Computed values

compound & symmetry & system & functional & result \\
\hline
W & Im-3m & ordered substitutional alloy with Zr occupying 1/16 of the W sites, neutral W15Zr supercell, space group Pm-3m & r²SCAN & average lattice parameter a referred to the host unit cell 3.183 angstrom \\
Ru & P6_3/mmc & ordered substitutional alloy with S occupying 1/16 of the Ru sites, neutral Ru15S cell of symmetry Pm & r²SCAN & average lattice parameter a referred to the host unit cell 2.705 angstrom; average lattice parameter b of the host cell 2.720 angstrom; mean cell parameter c, normalised to the host cell 4.275 angstrom; γ, host cell mean 120.02 deg \\